Simulation summary

When a neutral aluminum vacancy defect in AuCu3-type PuAl3 (32-atom supercell) is calculated with r2SCAN meta-GGA, the density of states within about 0.4 eV of the Fermi energy is 0.840 states/eV per atom, the total magnetic moment per cell is 0.000 Bohr magnetons and the maximum site-projected spin moment is 5.277 Bohr magnetons.
When a neutral Si vacancy (site 4 of 4) in TiNi3Si4 [Pmc21] (32-atom cell) is calculated with HSE06 hybrid DFT, the density of states within about 0.4 eV of the Fermi energy is 0.283 states/eV per atom.